First-principles data

r2SCAN+rVV10 run on shorted ferroelectric capacitor whose IrO2(110) electrodes meet the P4mm BaTiO3(001) film with their O planes, 11 cation planes thick, ending in TiO2, rutile IrO2 strained to fit the film, abrupt single-domain model, polarity named as it started, planes counted from the interface that the polarization points away from (remark: not checked against measurements; the film didn't stay uniform, so its phase and any polarization are only the starting ones) finished: DOS(EF) of cation plane 7 = 4e-05 per eV per cation, DOS(EF) of cation plane 8 = 7.8e-06 per eV per cation, DOS(EF) of cation plane 9 = 0.00062 per eV per cation, DOS(EF) of cation plane 10 = 0.00055 per eV per cation, DOS(EF) of cation plane 11 = 0.042 per eV per cation